Relaxed structures from a DFT study of the aqueous equilibrium [Bi(C2O4)(H2O)6]⁺ ⇌ [Bi(C2O4)(OH)(H2O)3] + 2 H2O + H⁺; ligand, in any protonation state: oxalate

They can include metastable forms and fragments. Learned potentials proposed many of the starting structures.

A dissolved species (1 Bi, 2 C, 7 H and 8 O atoms, singlet), relaxed in B3LYP-D4 in a continuum of water:
18
pbc="F F F"
Bi 0.1 0.442 -0.084
O 1.077 -1.143 -1.502
C 0.318 -1.883 -2.225
O 0.709 -2.754 -3.005
C -1.224 -1.624 -2.082
O -2.01 -2.301 -2.748
O -1.562 -0.696 -1.262
O -0.134 -1.145 1.306
O 0.544 1.777 2.189
O 2.605 0.301 0.505
O -2.17 1.286 0.846
H 0.166 -0.854 2.183
H 1.009 2.612 2.02
H -0.315 2.043 2.555
H 3.047 -0.259 -0.155
H 3.042 1.166 0.434
H -2.891 0.811 0.399
H -2.313 2.222 0.625

A dissolved species (1 Bi, 2 C, 9 H and 9 O atoms, singlet), relaxed in B3LYP-D4 in a continuum of water:
21
pbc="F F F"
Bi 0.189 -0.228 -0.266
O -0.633 1.96 -0.36
C -0.76 2.622 0.731
O -1.209 3.766 0.82
C -0.299 1.883 2.038
O 0.161 0.696 1.877
O -0.401 2.462 3.121
O 1.237 -1.979 1.364
O 2.135 0.679 -0.357
O 1.495 -2.088 -1.738
O -0.071 0.395 -2.776
O -2.57 -0.43 0.43
H 1.083 -1.689 2.279
H 2.684 0.191 -0.993
H -0.591 -0.271 -3.257
H -2.728 -1.26 0.908
H 0.874 -2.658 -2.219
H 0.796 -2.842 1.296
H -0.585 1.216 -2.849
H -2.767 0.263 1.081
H 1.96 -2.686 -1.131

A dissolved species (1 Bi, 2 C, 5 H and 7 O atoms, singlet), relaxed in B3LYP-D4 in a continuum of water:
15
pbc="F F F"
Bi -0.695 0.247 -0.515
O 1.403 -0.594 -0.947
C 2.408 -0.046 -0.358
O 3.58 -0.389 -0.496
C 2.066 1.148 0.6
O 0.817 1.456 0.688
O 2.973 1.72 1.199
O -0.803 -0.964 1.223
O -2.108 1.948 0.831
O -1.266 -1.976 -1.678
H -1.475 -1.656 1.106
H -3.06 1.807 0.695
H -1.973 1.846 1.788
H -0.603 -2.662 -1.49
H -1.265 -1.884 -2.646

A dissolved species (1 Bi, 2 C, 3 H and 6 O atoms, singlet), relaxed in B3LYP-D4 in a continuum of water:
12
pbc="F F F"
Bi -0.952 -0.872 0.659
O -1.832 0.336 -1.072
C -1.214 1.414 -1.416
O -1.554 2.167 -2.323
C 0.068 1.752 -0.579
O 0.366 0.915 0.365
O 0.715 2.759 -0.838
O 1.037 -1.505 2.013
O 0.03 -1.935 -0.881
H 0.986 -1.188 2.932
H 1.862 -1.131 1.656
H 0.486 -2.712 -0.516

A dissolved species with 12 outer waters (1 Bi, 2 C, 31 H and 20 O atoms, singlet), relaxed in B3LYP-D4 in a continuum of water:
54
pbc="F F F"
Bi 0.197 0.928 -0.495
O 1.072 -1.234 -0.947
C 0.32 -2.186 -1.327
O 0.686 -3.359 -1.496
C -1.172 -1.802 -1.592
O -1.976 -2.698 -1.92
O -1.465 -0.58 -1.451
O -0.377 -0.015 1.342
O 0.648 2.876 1.062
O 2.636 0.822 0.006
O -2.06 2.112 -0.42
H -0.617 0.665 1.993
H 1.061 2.508 1.887
H -0.202 3.286 1.358
H 2.94 -0.069 0.331
H 3.078 1.464 0.605
H -2.847 1.515 -0.496
H -2.088 2.671 -1.246
O 3.503 -1.51 1.097
H 3.487 -2.282 0.479
H 2.73 -1.641 1.703
O 1.246 -1.759 2.576
H 0.639 -1.101 2.138
H 1.27 -1.507 3.511
O -2.248 3.51 -2.718
H -1.507 3.296 -3.306
H -3.01 2.972 -3.054
O 1.851 1.781 3.255
H 2.762 1.881 2.888
H 1.652 0.835 3.164
O -1.852 3.841 1.662
H -2.209 3.47 2.483
H -2.118 3.207 0.952
O -4.418 1.957 -3.292
H -4.448 1.471 -2.431
H -4.269 1.272 -3.961
O 4.206 2.103 1.914
H 4.73 2.918 1.931
H 4.844 1.349 2.014
O -4.371 0.707 -0.822
H -4.445 -0.273 -0.978
H -5.121 0.944 -0.255
O -4.559 -1.93 -1.416
H -4.846 -2.484 -0.675
H -3.64 -2.235 -1.624
O 3.29 -3.682 -0.604
H 2.377 -3.583 -0.973
H 3.877 -3.643 -1.375
O 5.636 -0.191 2.147
H 6.392 -0.276 1.546
H 4.926 -0.761 1.754
O -1.758 -5.44 -2.272
H -2.67 -5.659 -2.513
H -1.767 -4.465 -2.138

A dissolved species with 12 outer waters (1 Bi, 2 C, 29 H and 19 O atoms, singlet), relaxed in B3LYP-D4 in a continuum of water:
51
pbc="F F F"
Bi -0.457 0.813 -0.681
O 1.528 -0.393 -1.054
C 2.566 -0.102 -0.358
O 3.656 -0.675 -0.418
C 2.389 1.1 0.626
O 1.25 1.678 0.596
O 3.327 1.435 1.357
O -0.79 -0.51 0.968
O -1.497 2.541 0.721
O -1.641 -1.081 -1.874
H -1.718 -0.839 0.915
H -2.426 2.327 1.007
H -1.001 2.653 1.578
H -1.163 -1.958 -1.81
H -1.717 -0.864 -2.844
O 0.676 -1.204 -5.414
H 1.228 -0.469 -5.725
H 1.137 -1.552 -4.608
O -2.848 3.372 3.997
H -2.994 2.987 4.875
H -1.892 3.216 3.803
O 1.719 -2.193 -3.116
H 1.635 -1.494 -2.425
H 2.651 -2.493 -3.006
O 2.347 3.538 2.962
H 2.752 2.81 2.436
H 2.838 3.551 3.797
O -0.305 -3.407 -1.649
H 0.457 -3.162 -2.222
H 0.04 -3.303 -0.729
O 4.299 -2.673 -2.241
H 4.106 -1.961 -1.585
H 5.031 -2.329 -2.775
O -3.39 -1.33 0.274
H -2.972 -1.314 -0.615
H -3.618 -2.26 0.427
O -0.307 2.745 3.164
H 0.611 3.104 3.134
H -0.192 1.778 3.352
O 0.615 -2.831 0.893
H 0.257 -3.38 1.607
H 0.126 -1.97 0.958
O -3.905 2.025 1.849
H -3.643 2.505 2.674
H -4.658 2.522 1.494
O -1.776 -0.446 -4.491
H -1.867 0.514 -4.597
H -0.882 -0.665 -4.861
O -0.089 0.052 3.488
H -0.326 -0.179 2.55
H 0.832 -0.231 3.594

A dissolved species with 12 outer waters (1 Bi, 2 C, 33 H and 21 O atoms, singlet), relaxed in B3LYP-D4 in a continuum of water:
57
pbc="F F F"
Bi -0.763 -0.489 0.383
O 1.106 0.876 0.321
C 1.468 1.563 1.326
O 2.341 2.445 1.28
C 0.744 1.232 2.675
O 1.088 1.8 3.716
O -0.182 0.356 2.581
O 0.819 -1.969 0.542
O -1.972 -2.389 -1.121
O -1.729 2.064 0.204
O -0.209 0.057 -1.984
O -2.224 -2.07 1.963
H 0.433 -2.864 0.537
H -1.62 -2.382 -2.041
H -1.666 -3.216 -0.686
H -2.644 1.845 -0.095
H -1.26 2.417 -0.582
H -0.347 1.019 -2.177
H -0.625 -0.5 -2.684
H -3.111 -1.912 1.574
H -2.224 -1.685 2.877
O -1.072 -4.227 0.71
H -1.528 -3.634 1.35
H -1.356 -5.128 0.924
O -0.917 -1.961 -3.625
H -1.414 -1.961 -4.456
H 0.031 -2.146 -3.861
O -4.238 -1.504 0.109
H -5.056 -1.995 -0.058
H -3.558 -1.893 -0.491
O 1.748 -2.238 -4.109
H 2.124 -1.503 -3.568
H 2.132 -3.046 -3.736
O 2.515 -0.086 -2.485
H 1.555 -0.023 -2.278
H 2.885 -0.571 -1.706
O 3.31 -1.487 -0.258
H 2.391 -1.728 0.053
H 3.737 -2.33 -0.472
O 3.477 4.804 2.223
H 4.422 4.739 2.015
H 3.087 3.973 1.878
O -1.926 -0.759 4.328
H -1.208 -0.266 3.863
H -1.483 -1.257 5.031
O 2.72 3.837 4.766
H 2.178 3.116 4.383
H 3.08 4.286 3.973
O -4.267 1.208 -0.45
H -4.495 1.302 -1.387
H -4.293 0.235 -0.279
O 2.55 2.698 -1.645
H 2.667 1.769 -1.94
H 2.58 2.644 -0.667
O -0.18 2.75 -2.046
H 0.802 2.836 -1.929
H -0.423 3.348 -2.768
